DFT results

| Compound | Case | Method | Remark | Slope of the defect formation energy versus biaxial strain in the (001) plane (tensile positive) for charge state 0 [meV/%] | Strain derivative of the defect formation energy under uniaxial tension along [100], charge state 0 [meV/%] |
|---|---|---|---|---|---|
| ferroelectric orthorhombic hafnium oxide | N_O–Vac_O center, most stable geometry for each charge state | r2SCAN meta-GGA | the supercell may bias an open shell's anisotropy; not checked against measurements | 36 | 17 |